Calculated properties

Crystal, Symmetry, Theory, Volume [Å³ per atom]
Sn3SiO8, C2, rigid-ion Morse (force field), 12.4
hafnium tin sulfide Hf2SnS6, "C2/m, #12", r²SCAN+D3(BJ), 22.6